Computed values

At the r2SCAN meta-GGA level, the (100) surface of Bi2MgS4 (space group C2/m) (ending in Bi over S) shows a surface energy of 0.50 J/m2.
At the r2SCAN+U level, KV(SO<sub>4</sub>)<sub>2</sub>(100) (space group #12) (terminated by O over O) shows a surface energy of 0.54 J/m2.